Simulation summary

formula	case	theory	average Al-Al bond length to the surface before the kick [angstrom]	F–Al bond length to the surface before the recoil [angstrom]	Al-F bond length within the group before the kick [angstrom]	net charge of the group from Bader analysis before the impulse [e]	atoms-in-molecules (AIM) charge on the kicked Al before the impulse [e]	mean Bader charge on the bonded Al neighbors before the kick [e]
clean Al(100) + 0.8 F/nm²	recoil ejection of AlF from the surface, kick along the outward normal to the group AlF as a whole with ligands that it shared with its neighbours, which has 8 Al-Al and 1 F-Al bonds to the surface and whose Al lies 1.16 Å below the highest atom, 1.27 nm² cell at 0 K	DFT-r2SCAN	2.86	1.86	1.87	-0.43	0.55	0.06